DFT results

Calculations on MgCd4Se5 in R3m (+2.4% biaxial strain in the (0001) plane) with HSE06 yield a computed VBM–CBM gap of 1.60 eV.
Calculations on LaLuS$_3$ in #63 with HSE06 yield a computed VBM–CBM gap of 1.54 eV.
With evGW0@r2SCAN, we obtain for In5P4Sb in I-4m2 a computed VBM–CBM gap of 0.77 eV.
Calculations on SrNiSO6 in P312 with HLE16 yield a hole effective mass (harmonic mean over directions) of 3.624 m0.
With r2SCAN, we obtain for Ta$_2$CN in #156 ((0001)-plane biaxial strain: -1%) a density of states N(E) averaged over approximately E$_F$ ± 0.2 eV of 0.542 states/eV per atom, an average band velocity magnitude at E$_F$ of 3.678 10⁵ m/s, an elastic strain energy of 2.678 meV/atom and a mean in-plane normal stress in the tension-positive convention of -3.117 GPa.
Calculations on ordered Mg$_{0.6}$Zn$_{0.4}$S$_{0.6}$Se$_{0.4}$ in #160 with PET-OMat-S (machine-learned potential) (remark: without LO-TO splitting) yield a maximum zone-center phonon frequency (no LO-TO splitting) of 371 cm⁻¹.
Calculations on K$_5$NaO$_2$Po in #123 with LDA yield a hole effective mass (harmonic mean over directions) of 1.898 m0.
Calculations on CsRbAuI in #216 with r2SCAN yield an enthalpy of formation of -1.07 eV per atom.
Calculations on Cs$_2$SnZn$_2$Te$_4$ in #12 with PBEsol+U (remark: doubtful) yield a CBM effective mass of 0.37 m0.
Calculations on Sr$_2$Mn$_4$PbGe$_3$ in #38 with PBEsol yield a total magnetic moment per atom of 0.82 μ_B/atom.
With PBEsol, we obtain for Ba$_2$BiTaO$_6$ in #12 ([001] axis strained uniaxially by -1%) a lowest optical-branch frequency at the BZ center (negative for an imaginary mode) of 55.72 cm⁻¹, an orientationally averaged electronic relative permittivity ε$_r$,∞ of 5.671 and a static refractive index n(0) averaged over directions of 2.381.
Calculations on CaMgS$_2$ in #123 with HSE06 yield a mean atomic volume of 20.5 A^3/atom.
Calculations on GeC$_2$N$_4$ in #224 (in the unit cell of SiC$_2$N$_4$) with PBEsol yield a computed smallest valence-to-conduction band gap at the same k-point of 4.634 eV.
With PET-OMat-S (machine-learned potential), we obtain for La$_3$Fe$_2$Au$_2$ in #12 an enthalpy of formation of -0.40 eV per atom.
With r2SCAN+rVV10, we obtain for CaBiS$_2$Br in #12 a computed VBM–CBM gap of 2.26 eV.
Calculations on CaAgCdSi$_2$ in #119 with mBEEF yield an enthalpy of formation of -0.22 eV per atom.
Calculations on Sc$_3$As$_2$S in #71 with r2SCAN yield a mean atomic volume of 19.6 A^3/atom.
With r2SCAN+rVV10, we obtain for calcium diazenide in #139 a computed VBM–CBM gap of 0.00 eV.
Calculations on BeHgZnTe3 in Imm2 with HSE06 yield a lattice parameter along the a axis of 4.282 Å, a lattice parameter b of 4.289 Å, a length of lattice vector c of 18.67 Å, a theoretical density of 6.372 g/cm^3 and a mean nearest-neighbour distance of 2.599 Å.
With PET-OMat-S (machine-learned potential), we obtain for CaAuZn$_2$Ge in #107 (remark: without LO-TO splitting) a maximum zone-center phonon frequency (no LO-TO splitting) of 200 cm⁻¹.
With HISS, we obtain for Ge5Si7 in P3m1 a computed VBM–CBM gap of 1.26 eV.
Calculations on BaSr$_2$Bi$_2$ in #164 with LDA+SOC (remark: doubtful: it includes the strain energy of another functional's geometry) yield an enthalpy of formation of -0.93 eV per atom.
With PET-MAD-S 1.6 (machine-learned potential), we obtain for AgSn$_2$ in #12 a mean atomic volume of 23.4 A^3/atom.
With PBEsol, we obtain for CaPd$_2$GeSi in #107 a mean atomic volume of 17.7 A^3/atom.